DFT results

* AlWO4F (C2/c): DFT (r2SCAN) ρ 4.99 g cm⁻³, decomposition energy (negative if stable) 31 meV per atom, energy of cohesion 6.22 eV per atom
* Cu7Te6 (P-3m1, trigonal): r2SCAN+rVV10 ρ 7.03 g cm⁻³, decomposition energy (negative if stable) 65 meV per atom, energy of cohesion 3.39 eV per atom, DOS at the Fermi level 0.61 per eV per atom
* Hf3Al (I4/mmm): DFT (r2SCAN) ρ 11.44 g cm⁻³, energy of cohesion 5.90 eV per atom, DOS at the Fermi level 0.938 per eV per atom
* Ba4Cu5Ag (Amm2, orthorhombic): DFT-PBEsol ρ 5.93 g cm⁻³, decomposition energy (negative if stable) 68 meV per atom, DOS at the Fermi level 0.63 per eV per atom
* Co3GeAs2 (P-62m): DFT (r2SCAN) ρ 7.95 g cm⁻³, decomposition energy (negative if stable) 206 meV per atom, energy of cohesion 3.95 eV per atom, DOS at the Fermi level 0.49 per eV per atom
* MgAl2Se4 (I-4, tetragonal): r2SCAN+rVV10 ρ 3.73 g cm⁻³, decomposition energy (negative if stable) -21 meV per atom, energy of cohesion 4.02 eV per atom
* Ti2ZnO (P63/mmc, hexagonal): DFT (r2SCAN) ρ 5.72 g cm⁻³, energy of cohesion 4.84 eV per atom, DOS at the Fermi level 0.386 per eV per atom
* herzenbergite (tin monosulfide): r2SCAN+rVV10 ρ 5.05 g cm⁻³, energy of cohesion 3.76 eV per atom [measured: density = 5.22 g/cm³ (herzenbergite), cohesive energy = 682 kJ/mol (heats of formation)]
* Sr2Cu3NbO6 (P63/mcm): DFT (r2SCAN) ρ 4.80 g cm⁻³, decomposition energy (negative if stable) 57 meV per atom, energy of cohesion 5.35 eV per atom
* Sn3S4 (P21, monoclinic): r2SCAN+rVV10 ρ 4.14 g cm⁻³, decomposition energy (negative if stable) 102 meV per atom, energy of cohesion 3.66 eV per atom
* HeY2Si2O7 (C2, monoclinic): DFT (r2SCAN) ρ 3.99 g cm⁻³, energy of cohesion 6.27 eV per atom
* La7NdBi7IO32 (P1, triclinic), treated as non-magnetic: DFT (r2SCAN) ρ 7.51 g cm⁻³